Q: What does LDA give for monoclinic ZnNaKS₂ in C2/c, No. 15 (remark: doubtful: it includes the strain energy of another functional's geometry)?
A: The E_f is -1.09 eV per atom.

Task: estimate the GGA-PBEsol result for tetragonal NiNbTa₂ in P4/mmm, No. 123.
Answer: lowest zone-centre optic mode frequency (negative when imaginary) 92.15 cm-1

Q: What does r2SCAN+SOC give for orthorhombic strontium scandate (SrSc₂O₄) in Ama2, No. 40?
A: The volume is 17.0 A^3/atom.

Task: estimate the optPBE-vdW result for rhombohedral Zn₂MgSr in R3m, No. 160.
Answer: E_f -0.19 eV per atom

Q: What does r²SCAN give for triclinic CdZnSi₂P₃As in P1, No. 1?
A: The lattice constant a is 5.567 Å, the b lattice parameter is 5.596 Å, the unit cell dimension c is 6.593 Å, the density ρ is 4.032 g cm⁻³ and the average distance from each atom to its closest neighbor is 2.318 Å.

Q: What does HSE give for Mg4CuGa in I422 (+1.5% biaxial strain in the (100) plane)?
A: The calculated band gap Eg is 0.00 eV.

Task: estimate the rVV10 result for rhombohedral GeBi₂SeTe₃ in R3m, No. 160 (under biaxial strain of +2.4% in the (11-20) plane).
Answer: lowest zone-centre optic mode frequency (negative when imaginary) 24.27 cm-1

Task: estimate the rVV10 result for trigonal TlSiS₃ in P-31m, No. 162 (under biaxial strain of +0.5% in the (0001) plane).
Answer: lowest zone-centre optic mode frequency (negative when imaginary) 22.96 cm-1

Q: What does HSE12s give for tetragonal Ni₂RhLu₃ in P4/mmm, No. 123 (keeping the Sc₃RhNi₂ lattice) (remark: without LO-TO splitting)?
A: The highest optical phonon frequency at Γ is 184 cm-1.

Task: estimate the SG4 result for cubic CuLiSe in F-43m, No. 216.
Answer: K0 65 GPa

Q: What does r²SCAN give for tetragonal SnZn₂GeN₄ in I-4, No. 82 (remark: doubtful)?
A: The average ε∞ is 6.436 and the static refractive index n(0) averaged over directions is 2.537.

Q: What does LDA give for γ-phosphorus(V) nitride (at p = 16 GPa)?
A: The calculated Eg^dir is 3.013 eV.

Q: What does PET-MAD-S 1.6 (machine-learned potential) give for rhombohedral B₅P₂AsSb₂ in R3m, No. 160?
A: The elastic modulus C44 is 98.31 GPa, the polycrystalline Poisson's ratio ν (Hill average) is 0.180, the HV (empirical estimate) is 16.55 GPa, the longitudinal sound velocity vl (polycrystalline) is 7.528 km/s, the shear sound speed (polycrystalline) is 4.702 km/s and the elastic-constant Debye temperature TD is 631.7 K.

Q: What does GGA-PBEsol give for Sr2GeSe4 in Ama2 (-1.5% biaxial strain in the (001) plane)?
A: The strain energy is 1.955 meV atom⁻¹ and the average of the two in-plane principal stresses (tension taken as positive) is -0.754 GPa.

Q: What does HSE give for rhombohedral RuPt in R-3m, No. 166 (keeping the PtCu lattice)?
A: The calculated band gap Eg is 0.00 eV.

Task: estimate the r²SCAN result for Li2CaMgBr4Cl2 in P1.
Answer: density ρ 3.143 g cm⁻³, average distance from each atom to its closest neighbor 2.555 Å, lattice constant a 6.695 Å, b lattice parameter 6.802 Å, unit cell dimension c 7.329 Å and mean nearest-neighbour (NN) distance of chlorine for a coordination number of 4 2.702 Å

Q: What does r²SCAN give for Cu2HgSiS4 in I-42m (on the lattice of Cu2HgGeS4)?
A: The average distance from each atom to its closest neighbor is 2.261 Å and the average nearest-neighbor distance at the 4-coordinate Si site is 2.165 Å.

Task: estimate the PET-OMAD-S (machine-learned potential) result for tetragonal LiNaTeO₄ in I-4, No. 82 ([110] axis strained uniaxially by +1.6%) (remark: without LO-TO splitting).
Answer: highest optical phonon frequency at Γ 773 cm-1

Task: estimate the r²SCAN result for tetragonal Cu₂AgZn₃ in P4/mmm, No. 123.
Answer: E_f -0.08 eV per atom

Q: What does HSE give for tetragonal Al₂PtTi in P4/mmm, No. 123?
A: The calculated band gap Eg is 0.00 eV.

Q: What does HSE give for orthorhombic ZnCdPt₂ in Pmmm, No. 47 (remark: without LO-TO splitting)?
A: The highest optical phonon frequency at Γ is 187 cm-1.

Q: What does r²SCAN give for trigonal BiCd₄ in P-3m1, No. 164 (keeping the In₄Bi lattice)?
A: The average distance from each atom to its closest neighbor is 3.231 Å and the average nearest-neighbor distance at the 12-coordinate Cd site is 3.374 Å.

Task: estimate the PET-OMat-S (machine-learned potential) result for orthorhombic SnAlMn in Pnma, No. 62 (biaxially strained by +1.6% in the (001) plane, cell otherwise fixed).
Answer: lowest zone-centre optic mode frequency (negative when imaginary) 79.85 cm-1

Task: estimate the r2SCAN+D3(BJ) result for AuF2 in Cmce (+2% uniaxial strain along [001], other dimensions held).
Answer: average DOS within approximately ±0.2 eV of the Fermi level 0.439 states/eV per atom, strain energy 1.017 meV atom⁻¹ and applied uniaxial stress (σ > 0 for tension) 1.069 GPa